γ-nitrogen (N), (112) surface plane by r2SCAN+rVV10 -> surface formation energy 0.0 J m⁻²
B2 PtAl [Pm3̄m, cubic] by DFT-r2SCAN -> rms group velocity of electrons at the Fermi energy 11.08 10⁵ m/s, plasma frequency along the a axis 8.26 eV, b-axis plasma energy ħω_p 8.26 eV, Drude plasma frequency for E ∥ c 8.26 eV
Y₂PdSb₂ [R3m, rhombohedral] by DFT-r2SCAN -> shear modulus of elasticity 40 GPa, E-modulus 101 GPa
NdCu₃S₃ [P3̄1m, trigonal] by DFT-HSE06 (remark: without LO-TO splitting) -> top zone-centre optical mode 328 cm^-1
KCuHfSe₃ [Cmcm, orthorhombic] by DFT-r2SCAN -> volume per atom 24 Å³/atom
In2TeSe4 [I4/m] by DFT-HSE06 -> calculated minimum vertical gap between the valence and conduction bands 2.21 eV, calculated E_g^SOC 2.04 eV
Ni₂AlSi₃ [P4̄m2, tetragonal] by DFT-r2SCAN -> volume per atom 13 Å³/atom
ZnIn₅S₈ [F4̄3m, cubic] by DFT-PBEsol -> electron-phonon resistivity at 300 K along the direction of highest conductivity 65.57 micro-ohm cm, ρ_max/ρ_min over crystal directions 1.00, Ziman resistivity ρ_e-ph at T = 77 K 10.42 micro-ohm cm, temperature coefficient of resistivity (TCR) due to electron-phonon scattering at 300 K 0.369 % per K, electron mean free time in the Drude model at 300 K 8.6 fs, ħω_p (PBEsol) 2.95 eV
MgS [F-43m] by r2SCAN+rVV10 -> K_0 61 GPa [experiment: MgS (Fm-3m): bulk modulus = 78.9 GPa]
In₄Sb₃Se(213) slab [I4̄2m, tetragonal] by r2SCAN+rVV10 -> surface formation energy 0.4 J m⁻²
CdAlBiTe [Pmn2₁, orthorhombic] by r2SCANh -> volume per atom 33 Å³/atom
NaMgSb [P4/nmm] by G0W0@r2SCAN -> calculated difference between the direct and fundamental G0W0 band gaps without excitonic effects 0.10 eV
Sc₂Ge₃ [Immm, orthorhombic] by DFT-r2SCAN -> current spin polarization (I_maj − I_min)/(I_maj + I_min) 0.00 %, ω_p,min over all directions 3.11 eV, maximum directional plasma frequency ω_p,max 5.77 eV, ρλ product 15.4 10⁻¹⁶ Ω m², ρ × λ (best axis) 9.5 10⁻¹⁶ Ω m², resistivity–mean free path product along the least favorable axis 26.2 10⁻¹⁶ Ω m²
KSrCu₂Te₄(107) slab [I4mm, tetragonal] by r2SCAN+rVV10 -> surface formation energy 0.5 J m⁻²
ZrW₂O₈ [C2/c, monoclinic] by BSE on r2SCAN -> O K-edge linear dichroism 1.87 Mb, BSE core-exciton binding energy of the first O K-edge peak 1.3 eV
AgZnGaTe₃ [Cm, monoclinic] by r2SCAN+rVV10 -> ΔH_f -0.4 eV/atom